At the r²SCAN level, monoclinic Ag3 Cu3 Sn2 (Pm) shows a formation energy from the elements of 0.08 eV per atom.